Task: estimate the ωB97M-V/SMD//B3LYP-D4 result for aqueous Si-Ge scission with F⁻ as the etching species (SiH2(OH)-Ge(SiH3)3 cluster for SiGe) (1 M etchant, 3 more waters treated explicitly, associative channel) (remark: this method missed its lab check; ωB97M-V's barriers for Ge and SiGe are far above those from measured etch rates).
Answer: gas-phase electronic contribution to ΔG‡ at 25 °C -127.1 kJ mol⁻¹, implicit solvation term in ΔG‡ (25 °C) 86.0 kJ mol⁻¹, ΔZPVE term in ΔG‡ (25 °C) 13.4 kJ mol⁻¹, thermal enthalpy term ΔH‡_therm of the Gibbs energy of activation at 25 °C -3.6 kJ mol⁻¹ and −TΔS‡ at 25 °C 64.2 kJ mol⁻¹